DFT results

Crystal; Case; Method; Remark; Result
gas-phase protolysis Pt(CH3)2(cod) + HI → Pt(CH3)(cod)I + CH4; cod: 1,5-cyclooctadiene; r2SCAN-D4//ωB97X-D3(BJ); the same calculation in ωB97M-V missed its lab check on transition metals' reaction enthalpies; enthalpy of reaction at 298 K -153.2 kJ/mol
gas-phase reaction SiH3(SH) → SiH2 + H2S; -; r2SCAN-D4//PBE0-D3(BJ); not checked against measurements; reaction enthalpy at 298 K 296.3 kJ/mol
the gas-phase ligand exchange Ta(CH3)3Cl2 + Si2H6 → TaH(CH3)3Cl + SiH3SiH2Cl; -; PBE0-D3(BJ)//ωB97X-D3(BJ); not checked against measurements; enthalpy of reaction at 298 K 95.7 kJ/mol
the gas-phase reaction Ge(OEt)4 + H2O → Ge(OH)(OEt)3 + EtOH; -; ωB97M-V//PBE0-D3(BJ); not checked against measurements; "reaction enthalpy at 298 K 6.2 kJ/mol; ΔG (298 K, 1 bar) -8 kJ/mol; ΔG (500 K, 1 bar) -18 kJ/mol; ΔG (700 K, 1 bar) -29 kJ/mol"